formula & symmetry & system & theory & remark & result \\
\hline
Ca2MnSbO6 & C2/m & neutral Sb vacancy, 40-atom cell & r2SCAN+rVV10 & not the ground state & computed maximum gap around the Fermi energy 0.580 eV; computed HOMO-LUMO gap 0.000 eV \\
MgSc$_{2}$InN & #123 & neutral $\mathrm{V_{In}}$, 30-atom cell & r2SCAN meta-GGA & - & electronic DOS in a window of about ±0.4 eV centered on the Fermi energy 0.358 states/eV per atom \\
ordered Mg$_{0.75}$Zn$_{0.25}$WN$_{2}$ & #12 & - & DFT (PBEsol) & - & direction-averaged hole mass m$_{h}$ (harmonic mean) 0.428 m0; mixing energy relative to MgWN$_{2}$ and ZnWN$_{2}$ in the P63/mmc structure -2.198 meV per atom \\
HfTi2Fe3IrRh2Ga3 & Cm & - & MACE-MPA-0 (machine-learned potential) & - & volume 14 Å3/atom \\
PdCu$_{3}$ & #194 & (10-10) facet, 9.0 Å film & DFT (PBEsol) & - & surface energy per unit area 1.7 J m⁻² \\
Bi4Ta2O11 & P-1 & Hf substituting for Ta (site 1 of 2), 1 in 4 & BLYP & - & total magnetization of the cell 0.999 μB; largest atomic spin magnetic moment 0.168 μB \\
LaAuGe & - & (11-20)-cut slab, about 9 Å thick (on the ordered crystal's own axes) & HSE06 hybrid DFT & - & computed VBM–CBM gap 0.0 eV \\
Mg$_{5}$Sc$_{3}$ & #139 & - & DFT (PBEsol) & - & electronic DOS in a window of about ±0.2 eV centered on the Fermi energy 0.917 states/eV per atom; shear modulus (VRH average) 26.42 GPa; Young's modulus (Voigt–Reuss–Hill average) 67.07 GPa; elastic stiffness coefficient c$_{11}$ 103.3 GPa; elastic stiffness coefficient c$_{12}$ -2.55 GPa; elastic stiffness coefficient c$_{13}$ 44.22 GPa \\
CaScS$_{2}$ & #166 & - & HSE06 hybrid DFT & - & electronic DOS in a window of about ±0.4 eV centered on the Fermi energy 0.340 states/eV per atom \\
IrGe4 & P3121 & - & BLYP & - & electronic DOS in a window of about ±0.4 eV centered on the Fermi energy 0.243 states/eV per atom \\
Co3NiAl3 & R3m & - & MEAM (force field) & doubtful: it relaxed to a cell whose proportions differ from the given one's by over 8% & volume 13 Å3/atom \\
CaFeNiAs$_{2}$ & #119 & (100) facet, 6.0 Å film & HSEsol & not the ground state; doubtful: it includes the strain energy of another functional's geometry & surface energy per unit area 1.1 J m⁻² \\
BaMgAuAg & #160 & - & PET-MAD-S 1.6 (machine-learned potential) & without LO-TO splitting & highest-frequency Γ mode without LO–TO splitting 237 cm^-1 \\
GaPO$_{2}$S$_{2}$ & #1 & $\mathrm{Sb_{S}}$ (site 1 of 2), 1 in 12 & PET-OMat-S (machine-learned potential) & - & substitution energy 2.1 eV \\
Pb2SeTe & P4/nmm & (100) surface, 8.9 Å film & HSE12 & doubtful: it includes the strain energy of another functional's geometry & surface energy per unit area 0.2 J m⁻² \\
Na$_{2}$In$_{2}$GeSe$_{6}$ & #9 & neutral $\mathrm{Na_{In}}$ (site 2 of 2), 44-atom cell, from the pure elements & r2SCAN meta-GGA & - & E$_{form}$ 2.2 eV \\